Calculated properties

## Si (Fd-3m) with V on 3.12% of the Si sites (1.5×10²¹ cm⁻³), periodic array of neutral dopants, at the undoped r2SCAN lattice
r²SCAN results
remark: not checked against measurements
calculated bandgap variation arising from impurity-induced lattice strain alone: 0.018 eV

## c-Ge (Fd-3m) at a substitutional Zn doping level of 6.8×10²⁰ cm⁻³ (atomic fraction 1.56%), periodic neutral impurities, r2SCAN lattice of the undoped host
r²SCAN results
remark: not checked against measurements
calculated bandgap variation arising from impurity-induced lattice strain alone: 0.001 eV